Simulation summary

r²SCAN+D3 gives fluorite CdF2 [Fm-3m] a highest phonon at Γ with LO-TO splitting of 392 cm⁻¹ and a LO phonon at Γ of 392 cm⁻¹. When CdF2 (Fm-3m) is measured, the zone-centre LO phonon is 404 cm⁻¹ (fluorite, 298 K).